Simulation summary

| compound | symmetry | theory | result |
|---|---|---|---|
| KLi2Bi | Pmmn, #59 | r2SCAN+rVV10 shifted to the HSE06 gap | computed onset above band gap 0.53 eV; onset of direct absorption at 10 per μm 2.32 eV; direct absorption at 589 nm 7.0 per μm; efficiency of an ideal solar cell 0.5 μm thick by direct absorption 20.8 % |
| BaCdP2O7 | P-1, #2 | r2SCAN | field gradient Vzz (Ba) 9.68 ×10²¹ V/m²; field gradient's asymmetry (Ba) 0.61; quadrupole coupling size (Ba) 55.2 MHz; highest NQR line (Ba) 29.3 MHz; field gradient Vzz (Cd) 11.6 ×10²¹ V/m²; field gradient's asymmetry (Cd) 0.32 |
| Sr5CaMg6 | Immm, #71 | r2SCAN | states at the Fermi level per eV per atom of its element (Sr 4d) 1.06; states at the Fermi level per eV per atom of its element (Ca 3d) 0.74 |
| C14H9Cl3N2 | P-1 | r2SCAN+rVV10 | electrons per atom (filled shells, C 2p) 2.7; band centre from the valence band top (filled shells, C 2p) -5.00 eV; electrons per atom (filled shells, H 1s) 0.7; band centre from the valence band top (filled shells, H 1s) -5.87 eV; electrons per atom (filled shells, N 2p) 3.4; band centre from the valence band top (filled shells, N 2p) -4.64 eV |
| NH4TiOF3 | Pma2 | r2SCAN+rVV10 | mean Bader charge (N) -1.15 e; mean Bader charge (H) 0.51 e; mean Bader charge (Ti) 2.46 e; mean Bader charge (O) -1.14 e; mean Bader charge (F) -0.73 e |
| Mg2AsI | R-3m | r2SCAN+rVV10 shifted to the HSE06 gap | refractive index at long wavelengths 2.64; electronic permittivity 6.96; refractive index at 589 nm 2.93; birefringence at long wavelengths 0.011; birefringence at 589 nm 0.020; onset of direct absorption at 1 per μm 2.07 eV |
| La2Cu3Zn2 | C2/m, #12 | r2SCAN | states at the Fermi level per eV per atom of its element (La 5d) 1.31; states at the Fermi level per eV per atom of its element (La 4f) 0.15; states at the Fermi level per eV per atom of its element (Cu 3d) 0.11; states at the Fermi level per eV per atom of its element (Zn 3d) 0.011 |
| K3Bi2InS6 | C2/m | r2SCAN+rVV10 | formation energy -1.01 eV per atom |